DFT results

Calculations on an antiparallel bilayer of Bi2Se3 on InSe midway between AbbA BaCbA and AbbA CbAcB stacking (bottom-up stacking notation, uppercase anions, strained into a commensurate 1×1 cell) with optB86b-vdW (remark: not checked against measurements) yield an out-of-plane potential difference (top minus bottom, in vacuum) of 0.0 mV.
Calculations on the gas-phase electron-impact dissociative ionization In(SiH₃) + e⁻ → SiH₃⁺ + In + 2e⁻ with B2GP-PLYP-D3(BJ)//ωB97X-D3(BJ) (remark: not checked against measurements) yield a thermodynamic threshold energy at 0 K of 10.08 eV.
Calculations on the reaction Mo(CO)6 → Mo(CO)5* + CO at a full inhibitor layer of bis(dimethylamino)dimethylsilane (bound by SiMe2(NMe2)2 + H* → SiC4H12N* + C2H7N; 2.1 per nm²) on amorphous SiO₂ surface with an OH density of 4.1 nm⁻² (at a gas pressure of 10 Pa, in a 1.45 nm² simulation cell) with transition-state theory on r2SCAN+rVV10 (remark: not checked against measurements; one patch of a glass that a learned potential made; the slab has a lower form; with estimated vibrations) yield an Arrhenius Ea of the reaction from the adsorbed state at 250 °C of 1.54 eV, a lg(A/s⁻¹) for the forward reaction of the adsorbed reactant, T = 250 °C of 12.5, a common logarithm of the forward reaction rate coefficient (per second, from the adsorbed state) at 250 °C of -2.3, a base-10 logarithm of the reverse rate coefficient in s⁻¹ at 250 °C of 9.6, an Arrhenius-form activation energy for release of the gaseous product from the surface at 250 °C of 0.07 eV and a log10 of the product desorption prefactor in s⁻¹ (250 °C) of 13.5.
Calculations on Cr at the Hf position (Cr(Hf)) in monoclinic hafnium oxide (charge -2, spin 2, about C1 symmetry, nucleus: O with 3 Hf at 2.05 to 2.13 Å, 3.31 Å from the atom with the most spin) with DD-PBE0 on HSE06 geometries yield a ¹⁷O Fermi contact term of -1.21 MHz, a ¹⁷O anisotropic HFCC A_aniso (A∥ = A_iso + 2A_aniso) of -0.53 MHz and a spin density integrated over the atom's Voronoi cell of 0.013 electrons.
Calculations on N on O's site in amorphous In-Ga-Zn oxide (In:Ga:Zn = 1:1:4) (at an O site originally bonded to Zn at 1.87 Å, Zn at 1.92 Å, Zn at 1.93 Å, In at 2.24 Å, Fermi level at the conduction band minimum, against ½N2 and ½O2) with DD-PBE0 (remark: a learned potential made the glass; not checked against measurements, and a related check on crystals missed; a single hole may be bound too weakly; one site in one model) yield a formation energy in charge state 0 of 4.91 eV.
Calculations on a Ga atom (bonded to 5 O at 1.77 to 2.15 Å) in amorphous ternary oxide containing gallium and zinc in a mole ratio of 5 to 1 (no defects, quench #1) with r2SCAN with semicore states (remark: such values missed their lab check; a learned potential made the glass) yield a nuclear quadrupole coupling constant C_Q of ⁷¹Ga of 21.5 MHz.
With rev-vdW-DF2, we obtain for the band of the bend of OH bonded to two Al and Hf (the 3rd highest in wavenumber of 3 such; 2 modes per cell) at the reacting site after the step O-H* + Hf(OMe)4 → O-Hf(OMe)3* + MeOH on hydroxylated α-Al₂O₃(0001) slab bearing 15.3 bridging OH per square nanometer of surface (1.4 nm² surface cell) (remark: not checked against measurements; the product may have lower forms; less sure, as it couples to atoms that were held) an IIR per cell (E ⊥ surface) of 8.9 km/mol.
With scalar-relativistic ωB97M-V, we obtain for a free pair of neutral germanium and rhodium atoms (pair energy minus the sum of the isolated-atom energies, lowest state found) (remark: not checked against measurements) an interaction energy at a separation of 1.3 Å of 35.49 eV, an interaction energy at a separation of 1.4 Å of 20.31 eV, an interaction energy at a separation of 1.5 Å of 10.78 eV, an interaction energy at a separation of 1.6 Å of 4.802 eV, an interaction energy at a separation of 1.8 Å of -1.091 eV and an interaction energy at a separation of 2 Å of -2.912 eV.
Calculations on interstitial O in amorphous In-Zn oxide (In:Zn = 1:2) (at a site where it rests at charge 0 as a peroxide ion, with O bonded to Zn at 1.94 Å, In at 2.29 Å, In at 2.55 Å, and O bonded to Zn at 1.99 Å, In at 2.18 Å) with HSE06 (relaxed in HSE06) (remark: a learned potential made the glass; not checked against measurements, and a related check on crystals missed; the RPA puts such levels lower in energy; one site in one model) yield a (2−/0) CTL below the CBM of 1.15 eV.
With HSE06, we obtain for the H interstitial near the SiO₂/Si(001) interface (model 2) (1.9 Å into the Si from interface 2, bonded to 2 Si at charge +1, bonded to 1 Si at charge -1) (remark: one site in one model; shallow levels aren't counted) a charge state of lowest formation energy with EF at the silicon valence band edge of 1 e and a stable defect charge at the n-type limit of the Si gap (EF = E_CBM) of -1 e.
Calculations on the gas-phase dissociative ionization e⁻ + SiF2(OSiMe3) → SiF2⁺ + OSiMe3 + 2 e⁻ with PBE0-D3(BJ)//ωB97X-D3(BJ) (remark: not checked against measurements) yield a thermodynamic threshold energy at 0 K of 14.34 eV.
With r2SCAN + Boltzmann transport with a constant mean free path, we obtain for LuCuSn in P6₃mc (r2SCAN-relaxed structure) (remark: not checked against measurements) a three-axis average of the transverse orbital MR at a field-mean free path product of 100 T nm of 0.94 %, a three-axis average of the transverse orbital MR at a field-mean free path product of 1000 T nm of 64 %, an orbital magnetoresistance with field parallel to current (average of three axes, B times mean free path = 100 T nm) of 0.14 % and an orbital magnetoresistance with field parallel to current (average of three axes, B times mean free path = 1000 T nm) of 5.0 %.
With r2SCAN + Boltzmann transport with a constant mean free path, we obtain for NaTl in P63/mmc (r2SCAN structure) (remark: this method missed its lab check; so anisotropic that a polycrystal's value can lie far from the mean) a nH(295 K) from the magnitude of the mean Hall coefficient of 0.0837 ×10²² cm⁻³ and a Hall mobility at 295 K normalized to a 1 nm mean free path of 12.6 cm²/Vs.
With r2SCAN, we obtain for an O vacancy (charge +1; the missing O was bonded to 1 Ga and 3 Zn; nearest metals Zn at 1.8 Å, Zn at 1.8 Å, Zn at 2.1 Å, Ga at 2.7 Å and In at 3.5 Å) in In-Ga-Zn oxide (amorphous, 1:2:1 metal atomic ratio) (remark: not checked against measurements; a learned potential made the glass; it may ionize in a larger cell; this form is never the stable one in HSE06) a second-moment width √M2 of the full In, Ga and H ESR hyperfine envelope of 24.6 mT, a standard deviation of the full EPR spectrum due to In, Ga and H hyperfine splittings excluding the largest-contributing nucleus of 19.4 mT and an effective fraction of the ~170-atom cell over which the spin is delocalised (participation ratio) of 0.069.
Calculations on ScRu2 in P63/mmc (r2SCAN structure) with LAK + Boltzmann transport with a constant mean free path (remark: the same calculation in r2SCAN missed its lab check; a component's sign depends on the scattering that is assumed; so anisotropic that a polycrystal's value can lie far from the mean) yield an ordinary Hall coefficient R0 at 295 K in a weak field parallel to a (negative for electron-like carriers) of 2.14 ×10⁻¹⁰ m³/C, a low-field ordinary Hall coeff. (295 K, B ∥ c, n-type negative) of -1.49 ×10⁻¹⁰ m³/C and a direction-averaged initial slope dρ_H/dB of the ordinary Hall resistivity at 295 K (negative if electron-like) of 0.932 ×10⁻¹⁰ m³/C.
Calculations on the gas-phase electron–GaFCl₂ collision process yielding the GaFCl⁺ fragment ion, a neutral Cl atom and 2 free electrons with ωB97M-V//ωB97X-D3(BJ) (remark: not checked against measurements) yield a thermodynamic threshold energy at 0 K of 12.73 eV.